Simulation summary

- VTi2SiP5 (P2_12_12_1, No. 19): r2SCAN+rVV10 density 4.44 g/cm³, energy above competing phases 62 meV/atom, cohesive energy 4.94 eV/atom, states at Fermi level 0.18 per eV per atom
- BeHgCu2O5 (P2_1/c, No. 14): r2SCAN+rVV10 density 6.47 g/cm³, energy above competing phases 75 meV/atom, cohesive energy 4.09 eV/atom
- AuSb4P5 (P2_1, No. 4): r2SCAN+rVV10 density 5.86 g/cm³, energy above competing phases 68 meV/atom, cohesive energy 3.24 eV/atom, states at Fermi level 0.15 per eV per atom
- Ru3H (P6_322, No. 182): r²SCAN density 11.84 g/cm³, energy above competing phases 81 meV/atom, cohesive energy 5.23 eV/atom, states at Fermi level 0.61 per eV per atom